Calculated properties

| crystal | symmetry | system | lab value | method | result |
|---|---|---|---|---|---|
| trigonal GaNi2Te3 | #164 | - | - | r²SCAN+rVV10 | colour CIELAB (L*) 82; colour CIELAB (a*) 0.00; colour CIELAB (b*) 7; colour CIELAB (C*) 7 |
| tetragonal BiAg2Mg3 | #123 | - | - | r2SCAN | unscreened plasma energy of free electrons 6.68 eV; least unscreened plasma energy over polarisations 5.60 eV; lowest plasmon 10.15 eV; plasmonic quality −ε1/ε2 at 633 nm 1.5; sunlight absorbed by an opaque piece 18 %; daylight through a 10 nm film 22 % |
| kyawthuite (bismuth antimonate) | #15 | - | - | r2SCAN | electron mass (at 5° from the normal to the ab plane) 0.45 m_e; electron mass (along b) 0.65 m_e; electron mass (at 5° from a) 4.3 m_e |
| orthorhombic Ag3Sm2RbSe5 | #63 | - | - | r²SCAN+rVV10 | mean Bader charge (Rb) 0.82 e; mean Bader charge (Ag) 0.23 e; mean Bader charge (Sm) 1.85 e; mean Bader charge (Se) -1.05 e |
| trigonal RbGaSe2O8 | #147 | - | - | r2SCAN | mean Bader charge (Rb) 0.91 e; mean Bader charge (Ga) 2.12 e; mean Bader charge (Se) 3.01 e; mean Bader charge (O) -1.13 e |
| monoclinic C13H14ClN3O2 | #4 | - | - | r²SCAN+rVV10 | volume 9.6 Å³ per atom |
| monoclinic IrCrCuO6 | #9 | 193Ir Mössbauer parameters | - | r2SCAN | isomer shift against Ir metal (Ir) 0.44 mm/s |
| monoclinic AgSiF5 | #15 | - | - | r2SCAN | energy above hull 40 meV/atom; cohesive energy 4.46 eV/atom; density 4.23 g/cm³ |
| Ca5Ni2As | I4/mcm | - | - | r2SCAN | states at the Fermi level 0.36 per eV per atom |
| Ca3Ir2Zn3 | Cmcm | - | - | r2SCAN | reflectance (450 nm) 55 %; reflectance (550 nm) 55 %; reflectance (633 nm) 54 %; reflectance (650 nm) 54 % |
| Sr2RhIrO8 | P-1 | - | - | r²SCAN shifted to the HSE06 gap | calculated onset above band gap 0.16 eV; onset of direct absorption at 10 per μm 1.46 eV; direct absorption at 589 nm 10 per μm; efficiency of an ideal solar cell 0.5 μm thick by direct absorption 27.2 % |
| tetragonal CuTi10Sb5 | #97 | - | - | r2SCAN | states at the Fermi level 0.66 per eV per atom |
| zinc-blende boron monophosphide | - | - | band gap = 2.1 eV (indirect) | r2SCAN | r2SCAN gap without the coupling 1.41 eV |
| orthorhombic RhW5Ta6 | #71 | - | - | r2SCAN | bulk modulus 258 GPa |
| triclinic C12H14Cl4N4O2Pt | #2 | - | - | HSE06 | calculated band gap 2.74 eV |
| Ba4Pd2O | I4/mmm | - | - | r2SCAN | nearest neighbours (Ba–O) 2.61 Å; nearest neighbours (Ba–Pd) 3.13 Å |
| monoclinic AlYBaTe4 | #11 | - | - | r²SCAN+rVV10 | density 5.29 g/cm³ |
| tetragonal Pd2LaF11 | #140 | - | - | r2SCAN | volume 14.8 Å³ per atom |
| hexagonal NbNaS2 | #194 | - | - | r2SCAN | mean Bader charge (Na) 0.85 e; mean Bader charge (Nb) 1.53 e; mean Bader charge (S) -1.19 e |
| demicheleite-(Br) (BiSBr) | Pnma | - | - | r²SCAN+rVV10 | gap slope with pressure -43.1 meV/GPa; calculated gap slope with log volume 1.07 eV; calculated least direct gap slope with log volume 0.06 eV; hydrostatic bulk modulus 24.7 GPa |
| monoclinic NpSrNa2O4 | #10 | - | - | r²SCAN shifted to the HSE06 gap | onset of direct absorption at 1 per μm 3.56 eV; calculated onset above band gap 0.54 eV; onset of direct absorption at 10 per μm 3.64 eV; direct absorption at 589 nm 0.00 per μm; efficiency of an ideal solar cell 0.5 μm thick by direct absorption 1.0 % |
| trigonal AgTlTeF6 | #143 | - | - | r2SCAN | electrons per atom (filled shells, Te 5s) 1.6; band centre from the valence band top (filled shells, Te 5s) -8.53 eV; electrons per atom (filled shells, Te 5p) 1.5; band centre from the valence band top (filled shells, Te 5p) -5.58 eV; electrons per atom (filled shells, F 2p) 5.6; band centre from the valence band top (filled shells, F 2p) -3.67 eV |
| TiVCrMn | P4mm | - | - | r2SCAN | interband ε2 (3 eV) 24; interband ε2 (5 eV) 9.7 |
| rhombohedral Zr8C3ON3 | #166 | - | - | r2SCAN | states at the Fermi level 0.48 per eV per atom |
| Au2Pb | Fd-3m | - | - | r2SCAN | reflectance (450 nm) 61 %; reflectance (550 nm) 57 %; reflectance (633 nm) 58 %; reflectance (650 nm) 59 % |
| tetragonal CrWTa4 | #123 | - | - | r2SCAN | sizes of spin moments (with spin-orbit coupling, Cr) 0.82 μB |
| MnRh5In4 | P4/mmm | - | - | r2SCAN | width of hyperbolic range 0.00 eV; mean interband ε2 from 800 to 2500 nm 29 |
| hexagonal AuCuSc4C2 | #187 | - | - | r2SCAN | unscreened plasma energy of free electrons 2.92 eV; least unscreened plasma energy over polarisations 2.22 eV; lowest plasmon 12.74 eV; sunlight absorbed by an opaque piece 51 %; daylight through a 10 nm film 19 %; width of hyperbolic range 0.00 eV |
| tetragonal GaPSe4 | #82 | - | - | r²SCAN+rVV10 shifted to the HSE06 gap | refractive index at long wavelengths 2.61; electronic permittivity 6.80; refractive index at 589 nm 2.81; birefringence at long wavelengths 0.070; birefringence at 589 nm 0.056; onset of direct absorption at 1 per μm 2.99 eV |
| triclinic C4H6N4O8 | #2 | - | - | r²SCAN+rVV10 | calculated band gap 3.72 eV |
| Pa2OsSi2 | Immm | - | - | HSE06 | calculated band gap 0.00 eV |
| LiAgGa2Se4 | I-4 | - | - | r2SCAN | elastic constant (C11) 65.3 GPa; elastic constant (C12) 35.9 GPa; elastic constant (C13) 40.5 GPa; elastic constant (C33) 60.2 GPa; elastic constant (C44) 26.8 GPa; elastic constant (C66) 24.4 GPa |